EtSH adsorbed on Ge(111), with one H on each top Ge atom, non-dissociative adsorption, θ = 0.80 nm⁻² by r2SCAN+rVV10 => E$_{def}$,surf 0.01 eV, molecular deformation energy on adsorption 0.00 eV, adsorbate-surface interaction energy relative to the deformed fragments -0.27 eV, ΔE$_c$,nl on adsorption (nonlocal dispersion term) -0.19 eV
adsorbed SiH$_2$Cl$_2$ on amorphous Ta$_2$O$_5$ at an OH coverage of 4.7 groups per nm², non-dissociative adsorption, θ = 0.79 nm⁻² by r2SCAN+rVV10 (remark: one small patch, and a learned potential made the glass; the surface is metastable, as it has a lower form; at best metastable, as a reacted form is lower in r2SCAN+rVV10) => E$_{def}$,surf 0.80 eV, molecular deformation energy on adsorption 1.47 eV, adsorbate-surface interaction energy relative to the deformed fragments -3.22 eV, ΔE$_c$,nl on adsorption (nonlocal dispersion term) -0.32 eV, ZPE change on adsorption 0.05 eV, largest harmonic wavenumber of the adsorbed species 2288 cm⁻¹
octafluorocyclobutane adsorbed on fluorinated rutile SnO2(110), with 4.7 terminal F and 4.7 bridging F per nm², non-dissociative adsorption, θ = 0.78 nm⁻² by r2SCAN+rVV10 => E$_{def}$,surf 0.02 eV, molecular deformation energy on adsorption 0.02 eV, adsorbate-surface interaction energy relative to the deformed fragments -0.55 eV, ΔE$_c$,nl on adsorption (nonlocal dispersion term) -0.39 eV
NF3 adsorbed on Si0.5Ge0.5(100), with OH on each dimer's Si and H on its Ge, on alternate sides of the row, coverage 0.82 per nm², intact by r2SCAN+rVV10 (remark: one random arrangement of the alloy; at best metastable, as a reacted form is lower in r2SCAN+rVV10) => E$_{def}$,surf 0.01 eV, molecular deformation energy on adsorption 0.01 eV, adsorbate-surface interaction energy relative to the deformed fragments -0.27 eV, ΔE$_c$,nl on adsorption (nonlocal dispersion term) -0.15 eV, ZPE change on adsorption 0.02 eV, largest harmonic wavenumber of the adsorbed species 1035 cm⁻¹
HfCp2Cl2 adsorbed on hydroxylated monoclinic ZrO2(-111), with 4.5 bridging OH per nm², non-dissociative adsorption, θ = 0.75 nm⁻² by r2SCAN+rVV10 (remark: partly dissociated, with a bond stretched by over 18%; at best metastable, as a reacted form is lower in r2SCAN+rVV10; a bond of the surface opens) => E$_{def}$,surf 1.75 eV, molecular deformation energy on adsorption 3.13 eV, adsorbate-surface interaction energy relative to the deformed fragments -6.61 eV
pyridine adsorbed on GaN(10-10), with one F on each top Ga and one H on each top N, non-dissociative adsorption, θ = 1.01 nm⁻² by r2SCAN+rVV10 => E$_{def}$,surf 0.15 eV, molecular deformation energy on adsorption 0.01 eV, adsorbate-surface interaction energy relative to the deformed fragments -0.92 eV, ΔE$_c$,nl on adsorption (nonlocal dispersion term) -0.26 eV
BCl$_3$ adsorbed on silicon (100)-(2×1) terminated with one Br per dimer atom, non-dissociative adsorption, θ = 0.85 nm⁻² by r2SCAN+rVV10 => E$_{def}$,surf 0.00 eV, molecular deformation energy on adsorption 0.00 eV, adsorbate-surface interaction energy relative to the deformed fragments -0.28 eV, ΔE$_c$,nl on adsorption (nonlocal dispersion term) -0.19 eV, ZPE change on adsorption 0.01 eV, largest harmonic wavenumber of the adsorbed species 950 cm⁻¹
pyridine adsorbed on bare amorphous Al2O3, non-dissociative adsorption, θ = 0.90 nm⁻² by r2SCAN+rVV10 (remark: one small patch, and a learned potential made the glass; a bond of the surface opens) => E$_{def}$,surf 0.88 eV, molecular deformation energy on adsorption 0.03 eV, adsorbate-surface interaction energy relative to the deformed fragments -2.73 eV, ΔE$_c$,nl on adsorption (nonlocal dispersion term) -0.33 eV
pyridine adsorbed on bare tetragonal SrTiO3(001), TiO2-ended, non-dissociative adsorption, θ = 0.83 nm⁻² by r2SCAN+rVV10 (remark: the real surface's reconstruction is left out) => E$_{def}$,surf 0.14 eV, molecular deformation energy on adsorption 0.03 eV, adsorbate-surface interaction energy relative to the deformed fragments -1.57 eV, ΔE$_c$,nl on adsorption (nonlocal dispersion term) -0.27 eV
Zr(NEtMe)4 adsorbed on chlorinated rutile TiO2(110), with 2.6 terminal Cl and 2.6 bridging Cl per nm², coverage 0.44 per nm², intact by r2SCAN+rVV10 (remark: the gap nearly closes, so it's sensitive to the cell and method) => E$_{def}$,surf 0.71 eV, molecular deformation energy on adsorption 1.02 eV, adsorbate-surface interaction energy relative to the deformed fragments -3.46 eV, ΔE$_c$,nl on adsorption (nonlocal dispersion term) -0.93 eV